4H-silicon carbide (P6_3mc), C antisite on the Si site complexed with Si-site vanadium, 4H polytype, charge -1, spin 1, on the quasi-cubic site of Si and the quasi-cubic site of Si, about C1 symmetry, nucleus: Si with 4 C at 1.85 to 1.91 Å, 3.06 Å from the atom with the most spin by PBEsol on HSE06 geometries (remark: the isotropic part lacks core polarization) -> isotropic part of the ²⁹Si hyperfine tensor -25.1 MHz, anisotropic ²⁹Si hyperfine constant b (A∥ = a + 2b) -0.63 MHz
zinc blende Si0.5Ge0.5 (F-43m), Si-site Mn, an ordered alloy, charge +1, spin 1, about Td symmetry, nucleus: Si with 4 Ge at 2.40 Å, 5.55 Å from the atom with the most spin, mean of 6 alike by PBEsol on HSE06 geometries (remark: may be spin-contaminated; the isotropic part lacks core polarization) -> isotropic part of the ²⁹Si hyperfine tensor -0.46 MHz, anisotropic ²⁹Si hyperfine constant b (A∥ = a + 2b) -0.23 MHz
quartz (silicon dioxide) (P3_221), Ga-Zr pair (Ga_Si–Zr_Si), charge 0, spin 1/2, about C1 symmetry, nucleus: Si with 4 O at 1.60 to 1.62 Å, 4.84 Å from the atom with the most spin by HSE06 hybrid DFT (remark: HSE06, which gave the structure, may spread the hole too far; the isotropic part lacks core polarization) -> isotropic part of the ²⁹Si hyperfine tensor 0.62 MHz, anisotropic ²⁹Si hyperfine constant b (A∥ = a + 2b) -0.13 MHz
baddeleyite (zirconium oxide), N-Si pair (N_O–Si_Zr), charge +2, spin 1/2, on the O site with 3 Zr at a mean 2.09 Å, about C1 symmetry, nucleus: Si with 4 O at 1.71 to 1.79 Å and 1 N at 1.84 Å, part of the defect, 1.84 Å from the atom with the most spin by DD-PBE0 on HSE06 geometries (remark: the isotropic part lacks core polarization) -> isotropic part of the ²⁹Si hyperfine tensor 22.7 MHz, anisotropic ²⁹Si hyperfine constant b (A∥ = a + 2b) -0.77 MHz
β-silicon nitride, C-Si pair (C_N–Si_N), charge +1, spin 1/2, on the N site with 3 Si at a mean 1.73 Å and the N site with 3 Si at a mean 1.73 Å, about C1 symmetry, nucleus: Si with 3 N at 1.73 to 1.76 Å and 1 C at 1.86 Å, 2.88 Å from the atom with the most spin by r²SCAN on HSE06 geometries (remark: this charge is never the stable one; the isotropic part lacks core polarization) -> isotropic part of the ²⁹Si hyperfine tensor -24.1 MHz, anisotropic ²⁹Si hyperfine constant b (A∥ = a + 2b) -1.49 MHz
HfSiO4 (hafnium orthosilicate) (I4_1/amd), N-Si pair (N_O–Si_Hf), charge 0, spin 1/2, about Cs symmetry, nucleus: Si with 3 O at 1.63 to 1.64 Å and 1 N at 1.78 Å, 1.78 Å from the atom with the most spin by DD-PBE0 on HSE06 geometries (remark: the isotropic part lacks core polarization) -> isotropic part of the ²⁹Si hyperfine tensor 33.8 MHz, anisotropic ²⁹Si hyperfine constant b (A∥ = a + 2b) 1.20 MHz
c-silicon, B-Ni pair (B_Si–Ni_i), charge 0, spin 1/2, about Cs symmetry, nucleus: Si with 4 Si at 2.36 to 2.38 Å, 2.93 Å from the atom with the most spin, mean of 2 alike by PBEsol on HSE06 geometries (remark: another electronic state than HSE06's; the isotropic part lacks core polarization) -> isotropic part of the ²⁹Si hyperfine tensor 0.42 MHz, anisotropic ²⁹Si hyperfine constant b (A∥ = a + 2b) 0.44 MHz
zinc-blende GaP (F-43m), Si on Ga's site next to a vacancy of P, charge +1, spin 1/2, about Cs symmetry, nucleus: Si with 3 P at 2.29 Å, part of the defect and with the most spin by HSE06 hybrid DFT (remark: this charge is never the stable one; the isotropic part lacks core polarization) -> isotropic part of the ²⁹Si hyperfine tensor -616 MHz, anisotropic ²⁹Si hyperfine constant b (A∥ = a + 2b) -38.4 MHz
ZrSiO4 (I41/amd), vacancy of O next to interstitial H, charge -2, spin 1/2, about C1 symmetry, nucleus: Si with 3 O at 1.70 to 1.72 Å, 2.75 Å from the atom with the most spin by PBEsol on HSE06 geometries (remark: the isotropic part lacks core polarization) -> isotropic part of the ²⁹Si hyperfine tensor 28.3 MHz, anisotropic ²⁹Si hyperfine constant b (A∥ = a + 2b) -4.48 MHz
β-gallia (C2/m), Fe-Si pair (Fe_Ga–Si_Ga), charge +1, spin 5/2, on the Ga site with 4 O at a mean 1.84 Å and the Ga site with 6 O at a mean 2.00 Å, about Cs symmetry, nucleus: Si with 4 O at 1.65 Å, part of the defect, 3.29 Å from the atom with the most spin by PBEsol on HSE06 geometries (remark: the isotropic part lacks core polarization) -> isotropic part of the ²⁹Si hyperfine tensor -1.15 MHz, anisotropic ²⁹Si hyperfine constant b (A∥ = a + 2b) -0.37 MHz